DFT results

r2SCAN gives Zn at the Σ11 (113)[1-10] symmetric tilt grain boundary in bcc Mo (substituting for Mo, 1.01 solute atoms per nm²) a shortest Zn-Mo contact of 2.53 Å, a Q_Bader of solute Zn of -0.44 e and a Δδ_n (normal expansion, relative to clean GB) of -0.03 Å.